Simulation summary

Q: What does r2SCAN+rVV10 give for the band of the bend of OH bonded to Si (mixed with the Si-O stretch of OH bonded to Si; the lower in wavenumber of 2 such; one mode per cell) at the reacting site before the step O-H* + HfCl4 → O-HfCl3* + HCl on α-cristobalite SiO2(101) with 4.9 single silanols per nm² (1.6 nm² cell) (remark: such values missed their lab check in r2SCAN+rVV10)?
A: The harmonic wavenumber is 903 cm-1 and the harmonic wavenumber with D in place of H is 660 cm-1.

Task: estimate the HSE06 ΔSCF on r2SCAN geometries result for an O atom (neighbours Ga at 1.90 Å (which has 4 O), Ga at 1.93 Å (5 O), Ga at 1.93 Å (4 O)) in am-Ga<sub>2</sub>O<sub>3</sub> (defect-free quenched configuration #2) (remark: not checked against measurements; a learned potential made the glass).
Answer: core-level O 1s binding-energy shift (relative to its element's mean in the defect-free film) 0.38 eV

Task: estimate the r2SCAN+rVV10 result for one N2 molecule in a-Si:H with 10 at.% H (H<sub>12</sub>Si<sub>108</sub> model) (energetically preferred site in one glass model, centered 2.77 Å from the nearest atom of the unperturbed network, closest approach N–Si at 2.77 Å, guest at rest) (remark: a learned potential made the glass; for the intact gas, which may also react with the glass).
Answer: harmonic wavenumber of the guest with the glass held still (highest mode) 2340 cm-1, harmonic wavenumber of the guest with the glass held still (2nd highest mode) 230 cm-1, harmonic wavenumber of the guest with the glass held still (3rd highest mode) 210 cm-1, harmonic wavenumber of the guest with the glass held still (4th highest mode) 150 cm-1, harmonic wavenumber of the guest with the glass held still (5th highest mode) 150 cm-1 and harmonic wavenumber of the guest with the glass held still (6th highest mode) 80 cm-1

Task: estimate the RPBE on r2SCAN+rVV10 geometries result for a wurtzite AlN(0001) thin-film capacitor with its top and bottom Al(111) electrodes shorted together (film thickness 8 cation planes, face-centered cubic aluminum strained in-plane to match the film, atomically sharp interfaces, single-domain state) (remark: the same calculation in r2SCAN+rVV10 missed its lab check; an electrode reconstructed; includes any change in the interface's bonding).
Answer: change in the electron barrier on polarization switching (pointing away from the electrode minus toward it) -0.08 eV

Q: What does a collision-limit estimate on CCSD(T)//PBE0-D3(BJ) give for the gas-phase reaction ScCl2(NH2) → ScCl2 + NH2 (remark: not checked against measurements)?
A: The log10 of an upper bound on the high-pressure rate constant in s⁻¹ (200 °C) is -29.6, the log10 of an upper bound on the high-pressure rate constant in s⁻¹ (300 °C) is -21.3 and the log10 of an upper bound on the high-pressure rate constant in s⁻¹ (400 °C) is -15.5.

Task: estimate the rev-vdW-DF2 result for Cu substituting for one Si atom at a depth of 1.9 Å in Si-terminated NbSi<sub>2</sub>(10-12) (remark: this method missed its lab check on pure metals).
Answer: substitution energy (Cu taken from solid Cu, Si returned to solid Si) 1.51 eV and segregation energy (from the like site 4.1 Å deep, negative if this site is favored) 0.02 eV

Q: What does a mean-field microkinetic model on RPBE//rev-vdW-DF2 (worse than guessing on published processes) give for thermal ALD of MoSi<sub>2</sub> on Si-terminated tetragonal MoSi<sub>2</sub>(112) using MoBr<sub>4</sub>, SiH<sub>4</sub> and H<sub>2</sub> in sequence (doses: 10 Pa for 2 s then 100 Pa for 10 s then 100 Pa for 10 s, with 5 s purges) (remark: this model missed its lab check; growth from the precursor alone may be false; some by-products' volatility is assumed; saturation is unsure, as dense layers rebuild the surface; no growth of MoSi2; that may be false, as this functional puts deposition too far uphill; not yet steady)?
A: The net Mo growth per cycle (100 °C) is 0.00 atoms/nm² and the net Si growth per cycle (100 °C) is -0.0093 atoms/nm².

Q: What does r2SCAN+rVV10 give for the reaction Si-CH3 + HBr → Si-Br + CH4 of one molecule with one Si-CH3 bond in organosilicate glass (SiCOH) with CH3/Si = 2/3 (Si<sub>27</sub>C<sub>18</sub>O<sub>45</sub>H<sub>54</sub> model) (one bond selected for low E<sub>product</sub>, r = 1.85 Å, θ(Si–C–X) = 111°/111°/111°, nearest neighbors of attacked Si: 3 O and 1 C, of leaving C: 3 H and 1 Si) (remark: not checked against measurements; the glass is a bond-switching model)?
A: The energy of the molecule beside the bond before it reacts (relative to the free gas and the empty glass) is -0.11 eV.

Q: What does r2SCAN+rVV10 give for single Nb atom on freestanding pristine monolayer 1H-MoS<sub>2</sub> (adatom at its binding site)?
A: The Bader charge of Nb is 1.12 e, the Hirshfeld moment of Nb is 2.61 μB, the net spin moment is 5 μB, the shortest Nb-S distance is 2.37 Å and the shortest Nb-Mo distance is 2.94 Å.

Q: What does RPBE//r2SCAN+rVV10 give for the reaction Hf(NMe2)4 → Hf(NMe2)3* + NMe2* (dissociative adsorption) on clean β-Si<sub>3</sub>N<sub>4</sub>(0001) (1.50 nm² simulation cell) (remark: not checked against measurements)?
A: The adsorption energy before reaction (negative if bound) is -2.53 eV.

Task: estimate the r2SCAN result for an O atom (bonded to 3 In; to 3 In and 1 Ga without the defect; 3.63 Å from the defect) at an O vacancy (charge +2; the missing O was bonded to 2 In and 1 Ga; nearest metals In at 2.2 Å, Ga at 2.3 Å, In at 2.6 Å, In at 3.0 Å and Ga at 3.4 Å) in amorphous In-Ga-Zn oxide (In:Ga:Zn = 3:2:1) (remark: not checked against measurements; a learned potential made the glass; without the cell's charged background, about 0.2 eV higher per unit of positive charge; with the core hole its sign may differ).
Answer: initial-state O 1s binding-energy shift (relative to its element's mean in the defect-free film) -0.52 eV and initial-state O 1s binding-energy shift (relative to the same atom without the defect) -0.21 eV

Q: What does optB88-vdW//rev-vdW-DF2 give for the IrH(a) → Ir(a) + H(a) dissociation step on the Ir(111) facet (remark: this method puts whole depositions too far uphill)?
A: The reaction energy (each species adsorbed separately) is 0.06 eV.

Q: What does rev-vdW-DF2//r2SCAN+rVV10 give for an inhibitor layer of (dimethylamino)trimethylsilane (bound by SiMe3(NMe2) + H* → SiC3H9* + C2H7N) on a-WO<sub>3</sub> with 4.1 OH/nm² (W native oxide model) (1.46 nm² periodic slab model) (remark: r2SCAN+rVV10 missed its lab check on layers' densities and losses; one patch of a glass that a learned potential made; sensitive to the site)?
A: The saturation coverage (until sites run out or further molecules gain over 1.0 eV less than the first) is 2.7 molecules per nm².

Task: estimate the RPBE//rev-vdW-DF2 result for the reaction Ta(CH3)2Cl2* → Ta(CH3)2Cl* + Cl* on Al-terminated Al3Ta(110).
Answer: activation barrier from the adsorbed reactant 0.45 eV

Q: What does PBE0-D3(BJ)//ωB97X-D3(BJ) give for gaseous MoO(OH)2 (name: dihydroxooxomolybdenum) (remark: the singlet is spin-contaminated, so the true gap may differ much; a ground state's spin is unsure)?
A: The electronic energy of the singlet relative to the triplet is 0.18 eV.

Task: estimate the PBE0-D3(BJ) result for the gas-phase reaction SiMeCl3 + HF → SiFCl3 + CH4.
Answer: reaction enthalpy at 298 K -110.2 kJ/mol and reaction entropy at 298 K and 1 bar -5 J/(mol K)

Task: estimate the rev-vdW-DF2 result for the surface reaction SiCl<sub>2</sub>I* → SiCl<sub>2</sub>* + I* on the Si-terminated IrSi(011) surface (axes b < a < c) (remark: not checked against measurements).
Answer: reaction energy (each species adsorbed separately) -0.63 eV

Task: estimate the PBE0-D3(BJ)//ωB97X-D3(BJ) result for the gas-phase dissociative electron attachment e⁻ + TeEtF → TeF⁻ + C2H5 (remark: not checked against measurements).
Answer: thermochemical threshold energy at 0 K 0.12 eV

Task: estimate the ωB97M-V//ωB97X-D3(BJ) result for the gas-phase dissociation Ir(iPr-amd)(CO)2⁺ → Ir(CO)2⁺ + iPr-amd (iPr-amd: N,N'-diisopropylacetamidinato) (remark: not checked against measurements; a ground state's spin is unsure).
Answer: dissociation energy at 0 K 5.71 eV

Q: What does scalar-relativistic MP2 give for the Cr + Rb system (two neutral atoms in free space) (lowest-energy electronic solution found, head-on encounter, energy as E<sub>CM</sub>) (remark: not checked against measurements)?
A: The distance of closest approach (at 3 eV) is 1.992 Å, the distance of closest approach (at 10 eV) is 1.638 Å, the distance of closest approach (at 30 eV) is 1.339 Å, the distance of closest approach (at 300 eV) is 0.807 Å, the distance of closest approach (at 1000 eV) is 0.570 Å and the distance of closest approach (at 3000 eV) is 0.393 Å.

Q: What does ωB97M-V//ωB97X-D3(BJ) give for the gas-phase dissociation IrF2(NH2)⁻ → IrF(NH2) + F⁻ (remark: not checked against measurements; a ground state's spin is unsure)?
A: The dissociation energy at 0 K is 2.53 eV.

Q: What does r2SCAN with semicore states give for an O atom (bonded to 2 Ga and 1 Zn at 1.83 to 1.90 Å) in a-InGaZnO<sub>4</sub> (cooling rate 3 K/ps) (defect-free quenched configuration #5) (remark: such values missed their lab check; a learned potential made the glass)?
A: The quadrupole coupling C_Q of ¹⁷O is 4.95 MHz.

Q: What does PBEsol give for cadmium(II) telluride (CdTe) (#216) (under (111)[1-10] shear, all other stress components relaxed)?
A: The true shear stress (at 1.4% shear strain) is 0.16 GPa, the true shear stress (at 3.5% shear strain) is 0.37 GPa, the true shear stress (at 7% shear strain) is 0.72 GPa, the true shear stress (at 10.5% shear strain) is 1.05 GPa, the true shear stress (at 14% shear strain) is 1.34 GPa and the true shear stress (at 17.5% shear strain) is 1.57 GPa.

Q: What does HSE06 ΔSCF on r2SCAN+rVV10 geometries give for a Si atom (bonded to 3 C and N) of intact adsorbed SiMe3(NMe2) on Si(100)-(2×1) with the dangling bond of every dimer atom saturated by one F (adsorbate coverage of 0.85 per nm²) (remark: not checked against measurements)?
A: The core-level Si 2p3/2 binding-energy shift (relative to Si bonded to N and 3 C in gaseous SiMe3(NMe2)) is 1.45 eV.